First-principles data

SevenNet-0 (machine-learned potential) run on monoclinic ruthenium cobalt silicide (RuCoSi2) (#4) (remark: without LO-TO splitting) finished: maximum zone-center phonon frequency (no LO-TO splitting) = 355 cm-1
r²SCAN run on cubic Laves phase TaBe2, Cu-on-Ta substitution, 1 out of 8 finished: average DOS within approximately ±0.4 eV of the Fermi level = 0.500 states/eV per atom
PBEsol run on tetragonal tungsten molybdenum oxide (WMoO6) (#99), F-on-O substitution (next to 1 W), 1 out of 24 finished: calculated largest E_g near the Fermi energy = 0.250 eV, calculated E_LUMO − E_HOMO = 0.000 eV
PW91 run on VF4 (vanadium tetrafluoride), O-on-F substitution (1-fold site) in a sheet, x_O = 6.25% finished: EA = 7.1 eV